First-principles data

compound	space group	theory	result
In₃AlP₃As	Pmm2	DFT (r2SCAN)	transverse speed of sound in a polycrystal 2.862 km/s; elastic Debye temperature 325.0 K
MgIrRuNiC	Pmmm	DFT-PBEsol	bulk modulus 233 GPa
Ga₄AsTe₃	Cmmm	hybrid DFT (HSE06)	calculated band gap 0.0 eV
MnPtNi₂	P4/mmm	DFT-PBEsol	formation energy -0.2 eV per atom